Calculated properties

When Cl migration by the interstitial mechanism in Mo2C (Pbcn) (at the highest saddle for diffusion along [001], Cl next to 6 Mo and 4 C) is calculated with r2SCAN (remark: rough, from a coarse k-mesh), the defect relaxation volume is 16.2 Å^3. We ran DD-r2SCAN on As on Si's site next to a vacancy of Si in 4H-SiC (P63mc) (in its lowest form at each charge) (remark: not checked against measurements) and found that its Ω_rel for q = -2 with E_F at the valence-band maximum is 5.9 Å^3, its Ω_rel for q = -2 with E_F at the conduction-band minimum is 4.9 Å^3, its strain derivative of the defect formation energy, dE_f/dε, for biaxial tension in the (001) plane, q = -2, E_F at the VBM is -81 meV/%, its lowest slope of formation energy vs. tensile strain among defect orientations, uniaxial stress along [100], charge -2, Fermi level at the valence band maximum is -62 meV/% and its max. dE_f/dε over orientations (uniaxial stress ∥ [100], tensile ε > 0, q = -2, E_F = E_VBM) is -15 meV/%. When the C–Ta complex (C_O–Ta_Zr) in m-ZrO₂ (most favourable atomic arrangement for each defect charge) is calculated with DD-r2SCAN (remark: not checked against measurements), the Ω_rel for q = -1 with E_F at the valence-band maximum is 3.1 Å^3, the Ω_rel for q = -1 with E_F at the conduction-band minimum is 2.8 Å^3, the strain derivative of the defect formation energy, dE_f/dε, for biaxial tension in the (001) plane, q = -1, E_F at the VBM is -11 meV/% and the formation energy strain slope, uniaxial tension ∥ [100], q = -1, E_F − E_VBM = 0 is -57 meV/%. We ran HSE06 on La on Hf's site next to Si on Hf's site in monoclinic HfO2 (P21/c) (in its lowest form at each charge) (remark: not checked against measurements) and found that its Ω_rel for q = -1 with E_F at the valence-band maximum is 12.1 Å^3, its Ω_rel for q = -1 with E_F at the conduction-band minimum is 12.0 Å^3, its strain derivative of the defect formation energy, dE_f/dε, for biaxial tension in the (001) plane, q = -1, E_F at the VBM is -173 meV/% and its formation energy strain slope, uniaxial tension ∥ [100], q = -1, E_F − E_VBM = 0 is -165 meV/%.